Calculated properties

r2SCAN ΔSCF on r2SCAN+rVV10 geometries predicts that a surface Ga atom (bonded to 3 As, and to O of the adsorbate; 0.3 Å below the adsorbate-free surface's top heavy atom) beside intact adsorbed AlMe2(OiPr) on bare GaAs(110) (coverage 0.74 per nm²) (remark: its lab check passed, but had no case like this) has a Ga 2p3/2 binding energy shift relative to the substrate peak of 0.03 eV, an initial-state Ga 2p3/2 chemical shift referenced to the substrate signal of -0.36 eV and a final-state relaxation term in BE(Ga 2p3/2) − BE(substrate Ga 2p3/2) of 0.39 eV.
PBEsol ΔSCF on r2SCAN+rVV10 geometries gives a surface Ga atom (bonded to 3 As, and to O of the adsorbate; 0.4 Å below the adsorbate-free surface's top heavy atom) beside reacted H2O2 (split into OH (on As) and OH (on Ga)) on clean In0.5Ga0.5As(110) (coverage 0.69 × 10¹⁴ cm⁻²) (remark: its lab check passed, but had no case like this; the alloy is an ordered stand-in; other products may be lower) a Ga 2p3/2 binding energy shift relative to the substrate peak of -0.42 eV.